| Crystal | Case | Functional | Remark | Result |
|---|---|---|---|---|
| cubic zinc-blende Zn₀.₆₇Mg₀.₃₃O with Sc substituted on 12.5% of the cation sites and 6.25% of the cation sites left vacant for charge compensation | 0 GPa, Zn₂₃Mg₁₆Sc₆O₄₈ quasirandom supercell, single configuration | DFT (LDA) | not checked against measurements | energy relative to the wurtzite phase 15.6 meV per formula unit |
| α-Al₂O₃(0001) (hydroxylated, bridging OH: 15.3 nm⁻²) | band of the symmetric C-H stretch of CH3 bonded to Si (2 modes per cell) at the reacting site after the step O-H* + O-SiMe2(NMe2)* → (O)2SiMe2* + HNMe2 (earlier: SiMe2(NMe2)2 binds at O-H and loses NMe2 as HNMe2), lateral cell size 1.4 nm² | DFT-PBEsol | such values missed their lab check in r2SCAN+rVV10; the product may have lower forms | harmonic wavenumber (intensity-weighted mean) 2950 cm-1 |
| bare hexagonal La2O3(0001) | ordered monolayer of the thiol C4H10S (R-SH → RS* + H*, R = butyl, H* on a surface anion) | r2SCAN+rVV10 on rev-vdW-DF2 geometries | not checked against measurements; a small difference, which magnifies errors; at one density or more, includes a rearrangement of the surface | reaction energy per added molecule (on going from 2.99 to 3.74 per nm², negative if favourable) -2.8 eV; reaction energy per added molecule (on going from 3.74 to 4.99 per nm², negative if favourable) -0.1 eV |
| gaseous La(NMe2)2(OH) | name: bis(dimethylamido)(hydroxo)lanthanum | CCSD(T)//ωB97X-D3(BJ) | not checked against measurements | vertical ionization energy 7.34 eV; adiabatic ionization energy 6.61 eV; vertical electron affinity 0.23 eV; adiabatic electron affinity 0.42 eV; anion vertical detachment energy 0.53 eV |